First-principles data

ZrScAl₆ in Fm3̄m by PBEsol -> density of electronic states g(E) within roughly 0.4 eV on either side of the Fermi level 0.343 states/eV per atom, mixing energy relative to ScAl₃ and ZrAl₃ in the Pm3̄m structure -8.686 meV per atom
Ti₄MoNi in P4/mmm by WC -> density of electronic states g(E) within roughly 0.2 eV on either side of the Fermi level 1.432 states/eV per atom
SrCu₄As₂ in P4₂/mnm, neutral Asᵢ, 28-atom cell, from the pure elements by r2SCAN+SOC (remark: doubtful: it includes the strain energy of another functional's geometry) -> E_form 2.15 eV
K₃InBr₄ in I4/mmm by PBEsol -> calculated largest gap near E_F 2.224 eV, calculated gap between the highest occupied and lowest unoccupied levels 2.224 eV
K₂LiGaAs₂(110) in Cmce, 9.6 Å film by GAM -> E_vac − E_CBM 2.34 eV
RbI3 in Pnma, (010) surface, 13.1 Å film by PBEsol -> valence band maximum below the vacuum level 5.79 eV
NbMoS₂Se₂ in C2/m, two-dimensional crystal, 1 layer by HSE06+D3(BJ) (remark: doubtful) -> E_vac − E_F 5.87 eV
Cd₄HgS₃Te₂ in Cm by BLYP -> calculated smallest direct gap 0.229 eV
YMnFeGe2 in I-4m2, (100) surface, 7.8 Å film by PBEsol -> calculated bandgap 0.00 eV
Ba₂Se₃(010) in P1̄, 19.6 Å film by PBEsol -> valence band maximum below the vacuum level 3.50 eV
spinel ZnGa2O4 in Fd-3m by HSE06+BSE -> real part of the complex refractive index at 589 nm with excitonic effects 1.969; vs observed: refractive index 1.948 (spinel, single crystal, at 600 nm, ellipsometry)
AuAg(001) in Imma, 16.2 Å film by r2SCAN -> density of electronic states g(E) within roughly 0.2 eV on either side of the Fermi level 0.274 states/eV per atom